Computed values

1. LaAgTa2O7 (space group I-4m2, #119), -1% axial strain in the [110] direction: DFT (PBE) calculated bandgap energy 1.55 eV